crystal; symmetry; functional; heat of formation [eV atom⁻¹]
In7GaSe4S4; P3m1; PET-MAD-S 1.6+D3(BJ) (machine-learned potential); -0.70
ZrV₂C; No. 63; PBEsol; -0.36